At the r2SCAN on r2SCAN+rVV10 geometries level, a surface Co atom (bonded to 9 Co, and to Si of the adsorbate; 0.1 Å below the adsorbate-free surface's top heavy atom) beside reacted Si(nPr)Cl3 (split into C3H7ClSi (on Co) and 2 × Cl (on Co)) on adsorbate-free Co(0001) (coverage = 1.19/nm2) (remark: other products may be lower) shows a Bader charge of Co (ground state) of -0.37 e, a Bader charge of Co (with the core hole, counting its charge) of -0.38 e, a local spin moment of Co (ground state) of 1.41 μB and a local spin moment of Co (with the core hole) of 0.28 μB.

At the r2SCAN on r2SCAN+rVV10 geometries level, a surface Co atom (bonded to 7 Si, and to 2 C of the adsorbate; 0.6 Å below the adsorbate-free surface's top heavy atom) beside intact adsorbed C2H2 on Si-terminated bare CoSi₂(111) surface (outermost trilayer Si-Co-Si) (coverage = 0.91/nm2) shows a Bader charge of Co (ground state) of -0.75 e and a Bader charge of Co (with the core hole, counting its charge) of -0.55 e.

At the r²SCAN level, a substitutional cobalt impurity at the zirconium site (Co_Zr) in ZrB₂ (zirconium diboride) (No. 191) shows a Bader charge of Co of 0.68 e, a magnetic moment of Co of 2.16 μB, a relaxation volume of -4.6 Å³, a shortest Co-B distance of 2.52 Å and a shortest Co-Zr distance of 3.14 Å.

According to r²SCAN, Co_Ir at the unstable stacking fault along the 1/6[112̄] slip path on (111) in Ir (iridium) (No. 225) has a Bader charge of Co (on the site nearest the fault plane) of 0.59 e, a distance from Co to its nearest atom (on the site nearest the fault plane) of 2.67 Å, a Bader charge of Co (far from the fault) of 0.62 e, a distance from Co to its nearest atom (far from the fault) of 2.699 Å and a relaxation volume (far from the fault) of -2.4 Å³.

According to r²SCAN, cobalt interstitial in amorphous Si₃N₄ (charge: 0, configurational average over supercells) (remark: a learned potential made the glass; the guest binds to a flaw of the glass in some cells) has a Bader charge of Co (at the start of migration) of 0.48 e, a net spin moment (at the start of migration) of 2 μB, a distance from Co to its nearest atom (at the start of migration) of 1.96 Å and a strain energy of the glass (at the start of migration) of 2.81 eV.

According to r2SCAN on r2SCAN+rVV10 geometries, a Co atom (in C7H5CoO2; bonded to 7 C) of reacted CoCp(CO)2 (inserted into a surface Si-Si bond) on F/Si(100)-(2×1) (1 ML, one F per dimer atom) (coverage = 0.85/nm2) (remark: other products may be lower) has a Bader charge of Co (ground state) of 0.62 e, a Bader charge of Co (with the core hole, counting its charge) of 0.47 e and an adsorbate's gain of Bader electrons with the core hole (which overstates the charge transfer) of 0.33.

At the r²SCAN level, an interstitial Co atom in OSG (SiCOH) with two methyl groups per three Si atoms (charge: 0, configurational average over supercells) (remark: the glass is a bond-switching model; charge or spin leaves the guest in some cells; an electronic state is unsure; a saddle is unconfirmed) shows a Bader charge of Co (at the transition state of migration) of 0.50 e, a net spin moment (at the transition state of migration) of 2 μB, a distance from Co to its nearest atom (at the transition state of migration) of 1.52 Å and a strain energy of the glass (at the transition state of migration) of 3.68 eV.

At the r²SCAN level, cobalt diffusion by exchange with a vacancy in TaN (tantalum nitride) (No. 187) (substitutional on the Ta site, paired with V_Ta) shows a Bader charge of Co (at the transition state) of 0.52 e, a magnetic moment of Co (at the transition state) of 1.41 μB, a relaxation volume (at the transition state) of -3.6 Å³, a shortest Co-N distance (at the transition state) of 2.19 Å and a shortest Co-Ta distance (at the transition state) of 2.66 Å.

According to r²SCAN, an extra Co atom in organosilicate glass (SiCOH) with one methyl group to each Si (charge +1, mean over cells) (remark: the glass is a bond-switching model) has a Bader charge of Co (at the start of migration) of 0.81 e, a net spin moment (at the start of migration) of 2 μB, a distance from Co to its nearest atom (at the start of migration) of 1.94 Å and a strain energy of the glass (at the start of migration) of 0.65 eV.

According to r²SCAN, interstitial Co in Ta2C (P-3m1) has a Bader charge of Co of -1.62 e, a magnetic moment of Co of 0.96 μB, a relaxation volume of 14.1 Å³, a shortest Co-Ta distance of 2.24 Å and a shortest Co-C distance of 2.50 Å.